r2SCAN meta-GGA gives Au6SnSb (space group Pmm2) a density of states within about 0.2 eV of the Fermi level of 0.304 states/eV per atom.

r²SCAN+rVV10 predicts that PbGeSe3 (space group P3m1) (remark: doubtful: it relaxed to a cell whose proportions differ from the given one's by over 8%) has a density of states within about 0.2 eV of the Fermi level of 0.281 states/eV per atom.

r2SCAN meta-GGA predicts that CuZnO2 (space group P4mm) has a density of states within about 0.2 eV of the Fermi level of 0.205 states/eV per atom and a mean Fermi velocity of 5.735 10⁵ m/s.

PBE+D3(BJ) gives Ag5CuSn2 (space group Pm) (+2.25% [001]/[010] shear strain) a density of states within about 0.2 eV of the Fermi level of 0.257 states/eV per atom.

PBE+D3(BJ) gives CrN (space group I4/mmm) (in the MoN lattice) (remark: doubtful) a density of states within about 0.2 eV of the Fermi level of 0.775 states/eV per atom and a mean Fermi velocity of 3.366 10⁵ m/s.

GGA-PBE predicts that A15 Mo3Ga (under uniaxial strain of +1.5% in the [001] direction, other dimensions fixed) has a density of states within about 0.2 eV of the Fermi level of 0.470 states/eV per atom, an energy relative to the unstrained cell of 4.091 meV/atom and a uniaxial stress, positive in tension of 6.002 GPa.

GGA-PBE gives Na3Bi2 (space group C2/c) (under uniaxial strain of -1.2% in the [100] direction) (remark: doubtful) a density of states within about 0.2 eV of the Fermi level of 0.291 states/eV per atom.

r2SCAN meta-GGA predicts that Cr3Ge (space group Pm-3m) (-0.75% biaxial strain in the (111) plane) has a density of states within about 0.2 eV of the Fermi level of 1.111 states/eV per atom, a mean Fermi velocity of 2.755 10⁵ m/s, an energy relative to the unstrained cell of 1.857 meV/atom and a mean in-plane stress, positive in tension of -3.164 GPa.